4H-SiC, Arᵢ migration, neutral charge state / RPA+ on r2SCAN's orbitals (remark: At the highest saddle the closed shell isn't the lowest electronic state; this method missed its lab check) / diffusion barrier in the (0 0 1) plane: 1.98 eV